Computed values

nitrogen substituting for oxygen near the interface of amorphous HfO<sub>2</sub> on amorphous InGa<sub>3</sub>Zn<sub>2</sub>O<sub>8</sub>, 0.6 Å into the amorphous InGa3Zn2O8 from interface 1; HISS (remark: one site in one model; a metastable level in HSE06; the glass itself may hold the carrier; includes a wider rearrangement of the stack; the same calculation in HSE06 missed its lab check); (+1/0) charge transition level above the VBM of amorphous InGa<sub>3</sub>Zn<sub>2</sub>O<sub>8</sub>: 3.47 eV
V_O–N complex near the a-Al<sub>2</sub>O<sub>3</sub>/a-InGa<sub>3</sub>Zn<sub>2</sub>O<sub>8</sub> interface, 5.2 Å into the amorphous Al2O3 from interface 1; DFT (r2SCAN) (remark: one site in one model; includes a wider rearrangement of the stack; the same calculation in HSE06 missed its lab check); (+3/+1) charge transition level above the VBM of amorphous InGa<sub>3</sub>Zn<sub>2</sub>O<sub>8</sub>: 0.71 eV; (+2/0) charge transition level above the VBM of amorphous InGa<sub>3</sub>Zn<sub>2</sub>O<sub>8</sub>: 0.74 eV